First-principles data

compound & case & functional & remark & ΔE$_{rxn}$ (species adsorbed separately) [eV] \\
\hline
the reaction Ru(CO)2* → Ru(CO)* + CO* on Ru(0001) precovered with 11.8 O per nm² & 1.02 nm² cell & optB88-vdW//rev-vdW-DF2 & this method puts whole depositions too far uphill & -0.16 \\